Computed values

ZnO-SnO2-In2O3 glass (41.1 mol% SnO2 and 11.1 mol% In2O3, balance ZnO) was studied in r2SCAN+rVV10 (remark: a learned potential made the glass; this method failed its lab check; its conductivities tend to be low), where its κ_AF at 100 K equals 0.452 W/(m·K), its κ_AF at 150 K equals 0.594 W/(m·K), its κ_AF at 200 K equals 0.692 W/(m·K), its κ_AF at 250 K equals 0.759 W/(m·K), its κ_AF at 400 K equals 0.861 W/(m·K) and its κ_AF at 500 K equals 0.891 W/(m·K).
amorphous Ta67Si33 oxide was studied in r2SCAN+rVV10 (remark: a learned potential made the glass; this method failed its lab check; its conductivities tend to be low), where its κ_AF at 100 K equals 0.320 W/(m·K), its κ_AF at 150 K equals 0.424 W/(m·K), its κ_AF at 200 K equals 0.499 W/(m·K), its κ_AF at 250 K equals 0.556 W/(m·K), its κ_AF at 400 K equals 0.664 W/(m·K) and its κ_AF at 500 K equals 0.704 W/(m·K).
SiO2-GeO2-Al2O3 glass (molar ratio 89.7:7.2:3.1) was studied in r²SCAN (remark: a learned potential made the glass), where its ε_s equals 3.770.
Within r2SCAN with HSE06's shift, Se43Sb22Ge20S15 glass (remark: a learned potential made the glass; this method failed a lab check: Tauc gap, between like materials) is found to have a calculated Tauc band gap of 1.392 eV.
Si0.35C0.42H0.23 glass (2.383 g/cm3) was studied in r2SCAN+rVV10 (remark: a learned potential made the glass), where its harmonic c_V at 100 K equals 0.176 J/(g K), its harmonic c_V at 150 K equals 0.353 J/(g K), its harmonic c_V at 200 K equals 0.528 J/(g K), its harmonic c_V at 250 K equals 0.688 J/(g K), its harmonic c_V at room temperature equals 0.824 J/(g K) and its harmonic c_V at 400 K equals 1.03 J/(g K).
Al2O3-HfO2-ZrO2 glass (molar ratio 24.2:46:29.8) was studied in r2SCAN+rVV10 (remark: a learned potential made the glass), where its ρ equals 6.43 g/cm^3.
Within r2SCAN+rVV10, Si0.13C0.43N0.15H0.29 glass (1.940 g/cm3) (remark: a learned potential made the glass) is found to have a cell pressure of 1.0 GPa.
Within r2SCAN+rVV10, amorphous P10Se80Te10 (remark: a learned potential made the glass; this method failed its lab check; its conductivities tend to be low) is found to have a κ_AF at 100 K of 0.124 W/(m·K), a κ_AF at 150 K of 0.129 W/(m·K), a κ_AF at 200 K of 0.131 W/(m·K), a κ_AF at 250 K of 0.132 W/(m·K), a κ_AF at 400 K of 0.133 W/(m·K) and a κ_AF at 500 K of 0.133 W/(m·K).
Al2O3-ZrO2-TiO2 glass (molar ratio 38.9:54.2:6.9) was studied in r2SCAN+rVV10 (remark: a learned potential made the glass; this method failed its lab check; its conductivities tend to be low), where its κ_AF at 100 K equals 0.481 W/(m·K), its κ_AF at 150 K equals 0.719 W/(m·K), its κ_AF at 200 K equals 0.900 W/(m·K), its κ_AF at 250 K equals 1.03 W/(m·K), its κ_AF at 400 K equals 1.25 W/(m·K) and its κ_AF at 500 K equals 1.33 W/(m·K).
S84Ga8Ge8 glass was studied in r2SCAN+D3 (remark: a learned potential made the glass), where its formation energy per atom (ΔE_f) equals -0.120 eV per atom.
Within r²SCAN, non-crystalline Mg60Ni21Al19 (remark: a learned potential made the glass; this method failed its lab check) is found to have a combined electronic and vibrational thermal conductivity at 100 K of 3.13 W/(m·K), a combined electronic and vibrational thermal conductivity at 150 K of 4.58 W/(m·K), a combined electronic and vibrational thermal conductivity at 200 K of 5.96 W/(m·K), a combined electronic and vibrational thermal conductivity at 250 K of 7.30 W/(m·K), a combined electronic and vibrational thermal conductivity at 400 K of 11.3 W/(m·K) and a combined electronic and vibrational thermal conductivity at 500 K of 14.0 W/(m·K).
ZrO2-La2O3-HfO2 glass (molar ratio 63.9:18.3:17.8) was studied in r2SCAN+rVV10 (remark: a learned potential made the glass), where its ρ equals 6.27 g/cm^3.
Within r2SCAN+rVV10, HfO2-ZrO2-La2O3-MgO glass (molar ratio 42.5:32.4:11.7:13.4) (remark: a learned potential made the glass) is found to have an ε_∞ of 4.31 and an ε(0) of 21.9.
amorphous Si79C21 at 2.390 g/cm³ was studied in r2SCAN+rVV10 (remark: a learned potential made the glass), where its Young's modulus (Y) equals 140.763 GPa, its average distance between bonded atoms equals 2.195 Å, its formation energy per atom (E_form) equals 0.259 eV per atom and its scalar pressure equals -4.103 GPa.
Within HSE06, lanthanum incorporated on the titanium site in O66.67Ti33.33 glass (site-averaged) (remark: this method missed its lab check; a learned potential made the glass) is found to have an ε_vert(0→-1) − E_VBM of 2.79 eV and an E_C − E_t, vertical transition 0 → -1 of 1.46 eV.
Within HSE06, Co on Al's site in amorphous LaAlO3 (mean over sites) (remark: this method missed its lab check; a learned potential made the glass; only 3 of 6 sites gave a value; often inside a band) is found to have an ε_vert(0→+1) − E_VBM of -0.12 eV and an E_C − E_t, vertical transition 0 → +1 of 5.36 eV.
amorphous Hf54La24Al11Ti11 oxide was studied in r2SCAN+rVV10 (remark: a learned potential made the glass; this method failed its lab check; its conductivities tend to be low), where its κ_AF at 600 K equals 0.928 W/(m·K).
S62As38 glass was studied in r2SCAN+D3 (remark: a learned potential made the glass), where its formation energy per atom (ΔE_f) equals -0.062 eV per atom.
Within r2SCAN+rVV10, B0.2C0.38N0.18H0.24 glass (3.118 g/cm3) (remark: a learned potential made the glass; the glass is under strong stress) is found to have a harmonic c_V at 500 K of 1.36 J/(g K) and a harmonic c_V at 600 K of 1.59 J/(g K).
Within r2SCAN+rVV10, amorphous In61Ge25Zr14 oxide (remark: a learned potential made the glass) is found to have a minimum thermal conductivity at room temperature (Cahill-Pohl model) of 0.90 W/(m·K), a Cahill minimum lattice thermal conductivity κ_min at high temperature of 1.0 W/(m·K), a longitudinal acoustic velocity of 4.89 km s⁻¹ and a transverse elastic wave velocity of 2.50 km s⁻¹.
amorphous Fe54Co34Zr12 was studied in r²SCAN (remark: a learned potential made the glass; some cells are partly ordered), where its ρ equals 7.88 g/cm^3.
amorphous Hf40Si37Al23 oxide was studied in r2SCAN+rVV10 (remark: a learned potential made the glass), where its average Z*(Al) equals 2.90 e, its average Z*(Hf) equals 4.62 e, its average Z*(O) equals -2.01 e and its average Z*(Si) equals 3.42 e.
Within r2SCAN+rVV10, TiO2-Ta2O5-HfO2-TeO2 glass (molar ratio 54.9:14.3:8:22.9) (remark: a learned potential made the glass; this method failed its lab check; its conductivities tend to be low) is found to have a harmonic Allen-Feldman heat conductivity at room temperature of 0.726 W/(m·K) and a thermal diffusivity (300 K) of 0.317 mm²/s.
Within r²SCAN, amorphous Ge34Ga21Se45 (remark: a learned potential made the glass) is found to have an ε_s of 17.384.